First-principles data

TiSi (Pnma, #62), vacancy-mediated migration of tungsten, on Ti's site, paired with a vacancy of Ti, axes b < c < a by r2SCAN → Bader charge of W (at the transition state) -0.07 e, magnetic moment of W (at the transition state) 0 μB, relaxation volume (at the transition state) 5.1 Å³, shortest W-Si distance (at the transition state) 2.35 Å, shortest W-Ti distance (at the transition state) 2.63 Å
Al₂O₃ (amorphous) between the (110) faces of two tungsten electrodes, W atom (bonded to 9 W at 2.68 to 3.21 Å and 1 Al at 2.78 Å; in the electrode's outer plane) in a stack by r2SCAN (remark: one small model of the interface; the stack has a lower, rebuilt form) → Bader charge of W (ground state) -0.18 e
tungstenite (WS₂) (P6₃/mmc, #194), titanium dopant on a tungsten site, 2H polytype, at the measured lattice, charge 0, atom: W with 6 S at 2.39 to 2.40 Å, 3.2 Å from the defect by r2SCAN → Bader charge of W (ground state) 1.36 e, change in the Bader charge of W (from the perfect crystal) 0.00 e
bare monoclinic HfO2(-111), W atom (in Cl5W; bonded to 5 Cl, and to O of the surface) of reacted WCl6 (split into Cl5W (on Hf and O) and Cl (on Hf)), coverage 0.76 per nm² by r2SCAN on r2SCAN+rVV10 geometries (remark: other products may be lower; less sure, as electrons probably drifted into a level that the hole pulls down) → Bader charge of W (with the core hole, counting its charge) 2.25 e, adsorbate's gain of Bader electrons with the core hole (which overstates the charge transfer) 0.51